[r2SCAN] As substituting for Si at the TiN(111)/Si(111) interface, 1.95×10¹⁴ per cm² (remark: a lone dopant may differ; an idealized interface; this method failed its lab check): electron SBH = 0.45 eV, valence-band Schottky barrier = 0.33 eV
[r2SCAN+rVV10 with HSE06 band edges] 1T-PtTe2(0001) on a tetragonal BaSe3(101) substrate (remark: this method failed a lab check: a barrier's change between two metals on one substrate): Schottky barrier height for electrons = 0.86 eV, Schottky barrier height for holes = 1.00 eV
[HSE06 with spin–orbit coupling] interface of In0.25Al0.75As0.875P0.125 with GaAs, strained to GaAs (110): band offset CBM(GaAs) − CBM(In0.25Al0.75As0.875P0.125) = -0.092 eV, band offset VBM(In0.25Al0.75As0.875P0.125) − VBM(GaAs) = -0.336 eV, calculated bandgap of In0.25Al0.75As0.875P0.125 = 1.731 eV, calculated bandgap of GaAs = 1.304 eV
[r2SCAN+rVV10] monoclinic Pd7Se2(100) on rhombohedral CsICl2(01-12) (remark: this method failed a lab check: work of separation): ideal work of separation (W_sep) = 1.02 J/m^2
[r2SCAN] Zr5Te4 on a Si(100) substrate: interfacial energy γ = 0.70 J/m^2
[r2SCAN+rVV10] trigonal HfSe2(0001) on monoclinic PbTi3O7(001): ideal work of separation (W_sep) = 0.41 J/m^2, minimum distance across the interface d_min = 2.95 Å, interfacial dipole energy = -0.82 eV
[r2SCAN+rVV10] Ni(111) on Si-terminated A15-type Mo3Si(110): interface distance d_int = 1.68 Å
[a dielectric-dependent hybrid with spin–orbit coupling] interface of K0.5Na0.5TaO3 with KTaO3, strained to SrTiO3 (001): band offset VBM(K0.5Na0.5TaO3) − VBM(KTaO3) = 0.018 eV, calculated bandgap of K0.5Na0.5TaO3 = 4.009 eV, calculated bandgap of KTaO3 = 3.854 eV
[r2SCAN] Al substituting for Si at the NiSi(001)/Si(001) interface, 1.12×10¹⁴ per cm² (remark: an idealized interface; this method failed its lab check): electron barrier change due to interface doping, ΦBn(doped) − ΦBn(clean) = -0.01 eV
[r2SCAN with HSE06 band edges] largely disordered RuZr on amorphous Al2O3 with 2 O/nm² between them (remark: a learned potential made the glass; doubtful): Schottky barrier height for holes = 4.723 eV
[r2SCAN+rVV10] Fm-3m YN(100) on R-3c Fe2O3(10-11): ideal work of separation (W_sep) = 1.65 J/m^2, minimum distance across the interface d_min = 1.94 Å, interfacial dipole energy = -1.83 eV
[r2SCAN with HSE06 band edges] HfGe on 6H-SiC(0001) (remark: this method failed its lab check): Schottky barrier height for electrons = 0.88 eV, Schottky barrier height for holes = 2.03 eV
[r2SCAN+rVV10] Fm-3m TaC(100) on P63/mcm Hf5Al3N(10-10): ideal work of separation (W_sep) = 2.63 J/m^2, minimum distance across the interface d_min = 2.05 Å, Φ(TaC) − Φ(Hf5Al3N) = -1.00 eV
[r2SCAN+rVV10] monoclinic Hf2Te(001) on tetragonal Ti2N(110): ideal work of separation (W_sep) = 2.32 J/m^2, minimum distance across the interface d_min = 2.66 Å, Φ(Hf2Te) − Φ(Ti2N) = 0.07 eV
[r2SCAN] amorphous B2Hf2O7 on top of GaN (remark: a learned potential made the glass): volumetric mass density of the gate dielectric = 5.603 g/cm3, high-frequency dielectric constant of the insulator = 3.046
[r2SCAN] interstitial fluorine atom at the interface of In0.5Ga0.5As grown on (001)-oriented InP, 1.43×10¹⁴ per cm²: ΔE (interstitial in InP interior minus main interface site) = 0.18 eV, energy of the interstitial configuration at the interface, measured from the primary interface site = 0.00 eV, ΔE (interstitial in In0.5Ga0.5As interior minus main interface site) = 0.22 eV
[dielectric-dependent PBE0] amorphous Mg0.5Si0.5O1.09N0.27 on GaN (remark: a learned potential made the glass): calculated Eg,ins = 6.350 eV
[a dielectric-dependent hybrid with spin–orbit coupling] interface of K0.5Ag0.5NbO3 with SrTiO3, strained to SrTiO3 (001): band offset VBM(K0.5Ag0.5NbO3) − VBM(SrTiO3) = 0.256 eV, calculated bandgap of K0.5Ag0.5NbO3 = 2.588 eV, calculated bandgap of SrTiO3 = 3.447 eV
[r2SCAN+rVV10] tetragonal CdSnP2(110)/tetragonal CuInSe2(110) (remark: not checked against measurements): band offset VBM(CdSnP2) − VBM(CuInSe2) = -0.39 eV, band offset CBM(CdSnP2) − CBM(CuInSe2) = 0.43 eV
[r2SCAN+rVV10] amorphous Si3N4 on Si(100), slab 3 of 3 (remark: not checked against measurements): out-of-plane ε∞ of the film = 3.79
[r2SCAN+rVV10] Au(111) on Ga-terminated 211 MAX-type Ti2GaC(0001) (remark: this method failed its lab check): separation work = 2.68 J/m^2, work of adhesion (capped at twice the metal surface energy) = 2.45 J/m^2, angle of contact = 0 deg
[r2SCAN+rVV10] orthorhombic AuSn4(010) on cubic PmPo(100): ideal work of separation (W_sep) = 1.19 J/m^2, minimum distance across the interface d_min = 2.83 Å, Φ(AuSn4) − Φ(PmPo) = 1.05 eV
[r2SCAN+rVV10] monoclinic Cu2SiSe3(010) on cubic RbCaF3(110): ideal work of separation (W_sep) = 0.83 J/m^2, minimum distance across the interface d_min = 1.64 Å, interfacial dipole energy = 1.16 eV
[r2SCAN] HfW2 on an AlP(110) substrate: interfacial energy γ = 0.81 J/m^2
[r2SCAN] crystalline Nb3W on amorphous ZrO2 with 4.5 O/nm² between them (remark: a learned potential made the glass): work function of the separated electrode = 4.997 eV, unrelaxed W_sep = 3.612 J/m^2
[r2SCAN+rVV10 with dielectric-dependent hybrid r2SCAN band edges] I-42d AgInS2(110) on I-42d AgGaSe2(110), fit 3 (remark: this method missed its lab check): band offset VBM(AgInS2) − VBM(AgGaSe2) = -0.48 eV, band offset CBM(AgInS2) − CBM(AgGaSe2) = -0.33 eV
[r2SCAN] substitutional Mg on the Ge site at the GaAs/Ge(110) interface, 1.46×10¹⁴ per cm²: relative energy E_rel on an interior Ge lattice site (main interface site taken as zero) = 0.39 eV, E(Ge site, 4th atomic layer of Ge) − E(main interface site) = 0.38 eV, substitutional impurity energy in the second atomic plane of germanium, referenced to the principal interface site = 0.34 eV, ΔE vs. main interface site (Ge site, atomic layer 1 of Ge) = 0.00 eV
[r2SCAN with HSE06 band edges] Ag3Sb on a Cd2SeTe(110) substrate (remark: this method failed its lab check): Schottky barrier height for electrons = 0.06 eV, Schottky barrier height for holes = 1.04 eV
[r2SCAN+rVV10] fcc Ni(100) on tetragonal SnO(001) (remark: this method failed a lab check: work of separation): ideal work of separation (W_sep) = 1.92 J/m^2
[r2SCAN with HSE06 band edges] amorphous ZrO2 covered by Ni3La (remark: a learned potential made the glass; doubtful): Schottky barrier height for holes = 4.316 eV
[HSE06] oxygen interstitial at the TiGe2(010)/Ge(001) interface, 1.24×10¹⁴ per cm² (remark: another sort of site lies lower; an idealized interface; the same calculation in r2SCAN failed its lab check): electron barrier change due to interface doping, ΦBn(doped) − ΦBn(clean) = 0.10 eV
[r2SCAN+rVV10 with dielectric-dependent hybrid r2SCAN band edges] chalcopyrite MgGeP2(100)/chalcopyrite MgGeAs2(100), lattice match 3 (remark: not checked against measurements): band offset VBM(MgGeP2) − VBM(MgGeAs2) = -0.47 eV, band offset CBM(MgGeP2) − CBM(MgGeAs2) = 0.11 eV